Computed values

Bi2O2Se (I4/mmm), -3% biaxial strain parallel to (110) / WC / calculated smallest direct gap 1.364 eV
Pt4Pd6LiNi (I4/mmm) / optB86b-vdW+SOC / density of states within about 0.4 eV of the Fermi level 1.321 states/eV per atom / largest spin moment on one atom 0.718 μB / largest orbital moment on one atom, in size 0.085 μB
TaNbAsP (Pmm2), -3% biaxial strain parallel to (001) / DFT (r2SCAN) (remark: without LO-TO splitting) / highest zone-center phonon frequency 399 cm-1
Zr4HfRu (P4/mmm) / PET-MAD-S 1.6 (machine-learned potential) / volume 21.3 Å³/atom
Ga5Sb3Se3 (Pmm2) / r2SCAN-L / formation energy -0.39 eV/atom
ScSbNi2O6 (R3), -0.5% biaxial strain in the (11-20) plane / DFT (PBEsol) (remark: not the ground state) / lowest optical phonon at the zone centre (negative if imaginary) 166.4 cm⁻¹
Nb4Rh (I4/m) / HISS / density of states within about 0.2 eV of the Fermi level 0.466 states/eV per atom
KZn2BO3Cl2 (R32), +0.75% biaxial strain parallel to (0001) / DFT (PBEsol) / energy relative to the unstrained cell 0.775 meV/atom / mean in-plane stress, positive in tension 0.819 GPa
BaSr3Ni4Si4 (I4mm) / DFT (PBEsol) (remark: without LO-TO splitting) / highest zone-center phonon frequency 361 cm-1
RuCu8 (I4/mmm) / hybrid DFT (HSE06) / volume 12.2 Å³/atom
CaAlF6 (Fm-3m), uniaxial [111] strain of +1.5%, laterally clamped / DFT (PBEsol) / lowest optical phonon at the zone centre (negative if imaginary) 56.51 cm⁻¹
Mg2VO3 (C2/m) / DFT (r2SCAN) / formation energy -2.72 eV/atom
Pt2Si (P-62m) / revTPSS (remark: doubtful: it includes the strain energy of another functional's geometry) / formation energy -0.67 eV/atom; vs expt.: Pt2Si (I4/mmm): formation enthalpy = -213 kJ/mol (298 K)
LiMgGaO3 (Imm2) / SG4 / volume 8.9 Å³/atom
Ga6AsP2Sb3 (C2/m), cell parameters taken from In6AsP2Sb3 / hybrid DFT (HSE06) / density of states within about 0.4 eV of the Fermi level 0.361 states/eV per atom
Al4PAsSb2 (P3m1) / DFT (r2SCAN) / lowest optical phonon at the zone centre (negative if imaginary) 45.81 cm⁻¹ / mean lattice thermal conductivity at 300 K 28.94 W/(m K) / lattice thermal conductivity across the c axis at 300 K 33.99 W/(m K) / lattice thermal conductivity along the c axis at 300 K 18.85 W/(m K) / mean lattice thermal conductivity at 300 K with a single isotope of each element 29.34 W/(m K)